| Crystal | System | Method | Bond length Ru-H [Å] | Shortest bond length Ru-Ru [Å] | Longest bond length Ru-Ru [Å] |
|---|---|---|---|---|---|
| bare (0001)-oriented ruthenium surface | surface Ru atom (bonded to H and 9 Ru; level with the adsorbate-free surface's top heavy atom) beside intact adsorbed NEt3, surface coverage 0.99 nm⁻² | r2SCAN+rVV10 | 2.04 | 2.57 | 2.73 |